Calculated properties

[rev-vdW-DF2] splitting of BHOC(CH₃)(CHC(CH₃)(O))* on Co(0001) into co-product adsorbates acetylacetonate (acac*) and BH*, acac: acetylacetonate (remark: not checked against measurements): ΔE_r (each adsorbed species calculated separately) = 0.55 eV
[DD-RSH-CAM] sphalerite zinc telluride, Si-for-Zn substitution (remark: a charge may not be stable; spin-orbit coupling matters here, and is left out): (0/2−) level relative to the valence band maximum = 2.54 eV, (0/2−) level's depth below the conduction band minimum = 0.27 eV
[r2SCAN-D4//ωB97X-D3(BJ)] gaseous CH2ClBr, name: bromochloromethane (remark: not checked against measurements): electron affinity (adiabatic, anion in loosely held pieces) = 1.09 eV
[r2SCAN+rVV10] SiOCH, modeled as methylated amorphous SiO₂ with 2.8 Si-CH₃ and 1.4 OH per nm², reaction [C2H2O2]H* + RuO4 → [C2H2O2]ORuO2(OH)* at a full inhibitor layer of acetic acid (bound by AcOH + OH* → C2H3O2* + H2O; 0.7 per nm²), 1.45 nm² supercell (remark: not checked against measurements; one patch of a glass that a learned potential made; the slab may have a lower form): TS energy relative to separated reactants = 0.80 eV, activation barrier from the adsorbed state = 1.40 eV, ΔE, separated reactants → adsorbed products = -0.85 eV
[r2SCAN on r2SCAN+rVV10 geometries] a-SiBCN containing 8 at.% H (Si₂₈B₂₄N₅₄C₈H₁₀ cell), one CO molecule, one cell's bottleneck, 7 Si/2 B/9 N ring, center 1.65 Å from nearest pristine-glass atom, min. contact 1.93 Å (C–H) (remark: not checked against measurements; the glass is a bond-switching model; for the intact gas, which may also react with the glass): gas permeation barrier, taken as the maximum insertion energy along the easiest path through the glass with respect to the free gas = 0.82 eV, percolation barrier for diffusion through the glass, measured from the deepest site = 0.98 eV
[r2SCAN+rVV10] HfO₂:(Y,Nb) in the polar Pca2₁ phase, on 3.12% and 3.12% of cation sites respectively, stress-free, single Hf₃₀YNbO₆₄ special quasirandom structure, collective polarization reversal through the nonpolar tetragonal intermediate (remark: this method missed its lab check; real films switch at far lower fields): intrinsic coercive field from max. dE/dP along the path, forward switching = 17.5 MV/cm, intrinsic E_c from the steepest slope of the path (backward) = 17.4 MV/cm
[PBEsol ΔSCF on r2SCAN+rVV10 geometries] bare (111)-oriented iridium surface, C atom (in CH3; bonded to 3 H, and to Ir of the surface) of reacted AlHMe2 (split into CH3Al (on Ir), H (on Ir) and CH3 (on Ir)), surface coverage 0.98 nm⁻² (remark: its lab check passed, but had no case like this; other products may be lower): C 1s core-level binding energy (CLBE, Fermi-level reference, aligned to one measured peak) = 282.83 eV
[r2SCAN+rVV10] SrTiO₃ (perovskite, 8 f.u. cell, 4 Ba in place of Sr), one quasi-random cell, (001) film clamped to the lattice of LaNiO3, space group P42mc (remark: not checked against measurements; functionals give different forms of the perovskite cell; for one orientation of the dopants): largest O displacement magnitude u_max from ideal positions = 0.13 Å
[rev-vdW-DF2//r2SCAN+rVV10] rearranged, initially bare β-Si₃N₄(0001) with 2.7 N/nm² each replaced by 3 F, reaction N(surface) + 3 HF(g) → 3 F(surface) + NH3(g), 1.50 nm² surface cell (remark: not checked against measurements; a rebuilt layer, which a real surface needn't reach; its edge-sharing tetrahedra may be unusually reactive; this coverage is unstable against its neighbours, or a lower structure was missed): cumulative average reaction energy up to this coverage, starting from zero = -6.87 eV, average ΔE of reaction over the coverage range from 2.0 per nm² to the present coverage = -2.23 eV
[LC-ωPBE-D3(BJ)/SMD//B3LYP-D4 with no outer waters] the aqueous conversion of [Co(C4H4O6)(H2O)3] (octahedral, quartet, ligand bound by 1 alcohol OH and 2 carboxyl O, protonated at alcohol O and coordinated alcohol O) to [Co(C4H4O6)(H2O)4] (octahedral, quartet, ligand bound by 2 carboxyl O, protonated at alcohol O ×2), balanced by liquid water; ligand, in any protonation state: L-tartrate (remark: not checked against measurements): standard Gibbs free energy change at 25 °C = 15.5 kJ/mol
[LAK + Landauer transport] Σ3 (112)[1-10] symmetric tilt grain boundary of CsCl-structured RuAl with substitutional Si on Ru sites, segregant areal density 1.15 nm^-2 (remark: the same calculation in r2SCAN missed its lab check on pure metals' clean boundaries; may not be converged): solute-induced increase in specific grain boundary resistance = 0.228 fΩ m², area-specific resistance = 0.925 fΩ m², 1 − T̄ (T̄ = mean electron transmission probability) = 55.8 %, conductance per area from the Landauer formula = 0.6032 ×10¹⁵ S/m²
[ωB97X-D3(BJ)] gaseous Rh(OMe)2⁻, triplet, rearranged, anion of: dimethoxorhodium: zero-point vibrational energy (ZPVE) = 2.184 eV
[harmonic transition-state theory on RPBE//rev-vdW-DF2] AlF* + * → Al* + F* on Ru(0001), with * a surface site: log10 of the forward rate constant in s⁻¹ at 200 °C = -9.2, log10 of the forward rate constant in s⁻¹ at 300 °C = -5.4, log10 of the forward rate constant in s⁻¹ at 400 °C = -2.7, lg(k_rev/s⁻¹) at 300 °C, site-normalised, unit coverages = 11.7, log10 of the fraction of gas-phase collisions with the surface that lead to reaction at 300 °C = -0.1
[DFT (r2SCAN)] aluminium nitride (P6₃mc), periodically ordered alloy containing 1 Sc_Al per 2 Al lattice sites, wurtzite-type, uncharged AlScN₂ cell in space group P3m1 with full (0001) monolayers of Sc, [0001] tensile loading with all other stresses relaxed to zero: minimum Sc–N distance at maximum stress among atoms that are neighbors in the unstrained crystal = 2.04 Å, longest Sc-N distance at maximum stress among pairs that are neighbours in the undeformed lattice = 2.61 Å, minimum Al–N distance at maximum stress among atoms that are neighbors in the unstrained crystal = 1.94 Å, longest Al-N distance at maximum stress among pairs that are neighbours in the undeformed lattice = 2.14 Å
[rev-vdW-DF2 on r2SCAN+rVV10 geometries] amorphous Si2N2O, one Kr atom, at one cell's lowest site, centred 2.63 Å from the nearest atom of the undisturbed glass, closest contact Kr to O 2.82 Å (remark: not checked against measurements; a learned potential made the glass): E_sol (vs. free gas, < 0 if bound) = 0.46 eV
[ωB97M-V//ωB97X-D3(BJ)] the gas-phase dissociative electron attachment e⁻ + GeH2(NH3) → GeH(NH3) + H⁻ (remark: not checked against measurements): 0 K thermochemical threshold energy = 2.24 eV
[BEEF-vdW on rev-vdW-DF2 geometries] bare (111)-oriented copper surface, ordered monolayer of the alkyne C20H38 (R-C≡CH → RCC* + ½ H2, R = octadecyl), 4.55 × 10¹⁴ molecules/cm², 1 per cell (remark: this kind of calculation missed its lab check; such changes were mostly too negative): change in work function after coating (Δφ) = -1.74 eV
[r2SCAN+rVV10] As dangling bond, one As, one Ga and one In backbond, near the Al₂O₃/In₀.₅Ga₀.₅As(001) interface with As-terminated In₀.₅Ga₀.₅As, 1.3 Å into the In0.5Ga0.5As from interface 1, the upper As-terminated (001) face of In0.5Ga0.5As against Al2O3, total charge 0, reaction: As-H + HF → As-F + H2 (remark: one path at one site in one model; an end point may not be fully relaxed; more than one step, with one saddle converged; not checked against measurements): reverse activation energy = 1.09 eV
[scalar-relativistic r2SCAN] an isolated pair of neutral Mg and Co atoms, lowest electronic state found, relative to the separate atoms (remark: not checked against measurements): potential energy of interaction with the atoms 0.15 Å apart = 10954.0 eV, potential energy of interaction with the atoms 0.2 Å apart = 6248.4 eV, potential energy of interaction with the atoms 0.25 Å apart = 3966.8 eV, potential energy of interaction with the atoms 0.3 Å apart = 2642.9 eV, potential energy of interaction with the atoms 0.35 Å apart = 1775.5 eV, potential energy of interaction with the atoms 0.4 Å apart = 1227.8 eV
[rev-vdW-DF2//r2SCAN+rVV10] otherwise bare InP(001)-(2×4) with surface heterodimers, reaction AsH2C(CH3)3(g) + CH3* → AsHC(CH3)3* + CH4(g) (exchange with a surface group; the molecule's H atom bonds to the surface group's C atom, and the rest of the molecule stays on the surface) at a surface In atom, P-H at a neighbouring site, 2.77 nm² periodic surface cell (remark: not checked against measurements): ΔE_ads before reaction (negative if bound) = -0.72 eV, ΔE_rxn from the separated reactants to the separated products = -1.18 eV, energy of reaction from isolated reactants to adsorbed products, before any product desorbs = -1.28 eV, desorption energy of the volatile product = 0.10 eV
[r2SCAN + spin-orbit coupling + Boltzmann transport with a constant mean free path] Lu2Pd2Pb (P4/mbm), r2SCAN structure (remark: the same calculation in r2SCAN missed its lab check): apparent carrier density 1/(e·abs(⟨R_H⟩)) at 295 K = 5.14 ×10²² cm⁻³, Hall mobility at 295 K divided by the mean free path in nm = 0.768 cm²/Vs
[scalar-relativistic r2SCAN] helium–indium neutral-atom pair in isolation, classical trajectories on the repulsive branch of the lowest potential curve found, In impinging on stationary He, laboratory impact energy (remark: not checked against measurements): stopping cross section due to elastic nuclear collisions at 2969 eV = 337 eV Å², stopping cross section due to elastic nuclear collisions at 8906 eV = 495 eV Å², stopping cross section due to elastic nuclear collisions at 29686 eV = 680 eV Å², stopping cross section due to elastic nuclear collisions at 89058 eV = 751 eV Å²
[transition-state theory on rev-vdW-DF2//r2SCAN+rVV10] hydroxylated (-111) surface of monoclinic ZrO₂, bearing 4.5 bridging OH groups per square nanometre, reaction O-H* + O-Zr(C5H5)(NMe2)2* → (O)2Zr(C5H5)(NMe2)* + HNMe2 (later ligand exchange; following O-H* + ZrCp(NMe2)3 → O-Zr(C5H5)(NMe2)2* + HNMe2; the grafted Zr is bonded to two O of the surface), 1.33 nm² surface cell (remark: r2SCAN+rVV10 missed its lab check on barriers; a higher saddle may lie on the way; may be largely strain): log10(k/s⁻¹) at 100 °C = 5.3, log10(k/s⁻¹) at 200 °C = 7.0, log10(k/s⁻¹) at 300 °C = 8.1, log10(k/s⁻¹) at 400 °C = 8.8
[r2SCAN+rVV10] B2H6 adsorbed on hydroxylated monoclinic HfO2(-111), with 2.3 terminal OH and 2.3 bridging OH per nm², coverage 0.76 per nm², intact (remark: not checked against measurements; at best metastable, as a reacted form is lower in r2SCAN+rVV10): electronic adsorption energy ΔE_ads, exothermic negative = -0.56 eV